Formula  Symmetry  Case  Method  Remark  Result
MnFe5Ni  No. 160  -  GGA-PBEsol  doubtful  electronic DOS in a window of about ±0.2 eV centered on the Fermi energy 1.415 states/eV per atom; spin polarisation in the vicinity of the Fermi level 3.25 %; highest spin moment of any atom 1.585 Bohr magnetons
BaCu6As2  No. 123  -  AM05  -  electronic DOS in a window of about ±0.2 eV centered on the Fermi energy 0.321 states/eV per atom
Hf2W2N3  Imm2  -3% biaxial strain in the (010) plane  mBEEF  -  electronic DOS in a window of about ±0.2 eV centered on the Fermi energy 0.436 states/eV per atom
In4NP2As  No. 25  -  r2SCAN+D4  -  electronic DOS in a window of about ±0.2 eV centered on the Fermi energy 0.020 states/eV per atom
Lu2AlSi2  No. 71  -  SCAN+rVV10  -  electronic DOS in a window of about ±0.2 eV centered on the Fermi energy 0.422 states/eV per atom
ZrNbPt2Pd4  No. 123  -  WC  -  electronic DOS in a window of about ±0.2 eV centered on the Fermi energy 0.923 states/eV per atom
TiTaRe3  No. 42  (001) plane strained biaxially by -1.2%  r²SCAN  -  electronic DOS in a window of about ±0.2 eV centered on the Fermi energy 0.556 states/eV per atom; strain energy per atom 6.882 meV/atom; average of the two in-plane principal stresses (tension taken as positive) -5.945 GPa
PtAu  No. 166  -  r²SCAN  -  electronic DOS in a window of about ±0.2 eV centered on the Fermi energy 0.516 states/eV per atom; Fermi velocity averaged over the Fermi surface 7.197 10⁵ m/s